When ScBAl₂N₄ (P4̄2m, tetragonal) is calculated with PBEsol, the εs is 13.1.
We ran MEAM (force field) on MnFeNi (P3m1, trigonal) (remark: without LO-TO splitting) and found that its top zone-centre optical mode is 232 cm^-1.